Calculated properties

1. Bi₂OSe₂ (P4/nmm, No. 129): DFT-HSE06 calculated least direct gap 1.11 eV, calculated band gap with spin-orbit coupling 0.46 eV
2. Sb8Se9S3 (P-1): HSE06+D3 calculated least direct gap 1.49 eV, calculated band gap with spin-orbit coupling 1.34 eV, density 5.89 g/cm³, energy above competing phases 4 meV/atom
3. Li4NCl (R-3m): DFT-HSE06 calculated least direct gap 3.04 eV
4. stannite CuZn₂InS₄: HSE06+D3 calculated least direct gap 2.20 eV, calculated band gap with spin-orbit coupling 2.20 eV, density 4.55 g/cm³, energy above competing phases 3 meV/atom